Simulation summary

## a-SiO2 surface at a coverage of 4.1 OH/nm², band of the Si-O stretch of O bonded to C and Si (mixed with the C-C stretch of CH3 bonded to C; one mode per cell) at the reacting site after the step O-H* + SiMe3(OEt) → O-SiMe2(OEt)* + CH4, 1.5 nm² per periodic cell
PBEsol results
remark: not checked against measurements; one small patch, and a learned potential made the glass; the product may have lower forms; rough, from few k-points
per-cell infrared absorption intensity summed over x and y in the surface plane: 99 km/mol